formula & space group & method & bulk modulus [GPa] \\
\hline
hexagonal BaFe$_{3}$Si$_{3}$ & P6$_{3}$/m, hexagonal & r2SCAN & 42 \\
trigonal Re$_{10}$OsC$_{3}$N$_{2}$ & P3m1, trigonal & r2SCAN & 422 \\
RuOF2 & Cmmm & r2SCAN & 44 \\
hexagonal CsPr$_{3}$CTe$_{3}$ & P6$_{3}$/m, hexagonal & r2SCAN+rVV10 & 12 \\
GeAs & P-1 & r2SCAN & 17 \\
orthorhombic Hf$_{2}$TaNbC$_{4}$ & Imma, orthorhombic & r2SCAN & 287 \\
trigonal Zr$_{4}$Ta$_{9}$C$_{11}$ & P$\bar{3}$m1, trigonal & r2SCAN & 281 \\
trigonal Zn$_{4}$GeTe$_{5}$ & P3m1, trigonal & r2SCAN+rVV10 & 49 \\
Mg3Al14O24 & Cm & r2SCAN & 201 \\
cubic Sc$_{3}$InO$_{6}$ & Ia$\bar{3}$, cubic & r2SCAN & 180 \\
orthorhombic PdZrO$_{4}$ & Cmmm, orthorhombic & r2SCAN & 218 \\
tetragonal Ba$_{7}$B$_{30}$ & P4/mmm, tetragonal & r2SCAN & 72 \\